Calculated properties

Formula  Space group  Method  Superconducting critical temperature T_c (anisotropic Migdal–Eliashberg) [K]  experimental value
PdBiPo  P213  anisotropic Eliashberg theory in PBEsol  0.2  -
BaGe2 (barium germanide)  P-3m1, no. 164  anisotropic Eliashberg theory in PBEsol  0.0  -
Sc2TlC (scandium thallium carbide)  P63/mmc, no. 194  anisotropic Eliashberg theory in PBEsol  0.0  -
intermetallic RaAu2  P6/mmm, no. 191  anisotropic Eliashberg theory in PBEsol  0.0  -
ScHf3C4 (scandium hafnium carbide)  Pm-3m, no. 221  anisotropic Eliashberg theory in PBEsol  0.0  -
ScTiCN  R3m, no. 160  anisotropic Eliashberg theory in PBEsol  0.0  -
antifluorite Rh2P  -  anisotropic Eliashberg theory in PBEsol  0.0  superconducting temperature = 1.3 K (C1, formula printed as PRh2)
CaNiAsH2  P-6m2, no. 187  anisotropic Eliashberg theory in PBEsol  0.4  -
intermetallic ThBi2  P4/nmm, no. 129  anisotropic Eliashberg theory in PBEsol  0.0  -
ordered Zr0.5Ti0.5N  R-3m, no. 166  anisotropic Eliashberg theory in PBEsol  9.5  -
intermetallic SrLaAu4  Imm2, no. 44  anisotropic Eliashberg theory in PBEsol  0.4  -
intermetallic Pt7Al  P4/mmm, no. 123  anisotropic Eliashberg theory in PBEsol  0.9  -